Simulation summary

Formula; Space group; Method; ρλ figure of merit along the worst transport axis [×10⁻¹⁶ Ω m²]
intermetallic TiV₂W₂; P2₁/m; r2SCAN; 14.0